DFT results

| Crystal | Symmetry | Method | Remark | Energy of mixing from YPO4 and LaPO4 in the I41/amd structure [meV/atom] |
|---|---|---|---|---|
| LaYP2O8 | I-4m2 | DFT (PBE) | doubtful: it includes the strain energy of another functional's geometry | 21.57 |